First-principles data

When an interstitial Cl atom in β-silicon carbide (charge +1, no free-carrier scattering, 1e20 defects/cm³) is calculated with HSE06 (partly with r²SCAN force constants) + T-matrix and Boltzmann transport (remark: the same calculation in r2SCAN missed its lab check on dopants that give free carriers; the defect's scattering is probably a little low; may not be converged in the phonon mesh; from a small supercell, whose images affect the defect strongly), the lattice thermal conductivity κL at 200 K is 364 W/m-K, the lattice thermal conductivity κL at 400 K is 191 W/m-K and the lattice thermal conductivity κL at 600 K is 135 W/m-K.